Calculated properties

## CH2C(C)C(C)CHCHCC(ads) → CH2C(C)C(C)CHCHC(ads) + C(ads) on Ru(0001)
optB88-vdW//rev-vdW-DF2 results
remark: the same calculation in rev-vdW-DF2 missed its lab check
activation barrier from the adsorbed reactant: 1.00 eV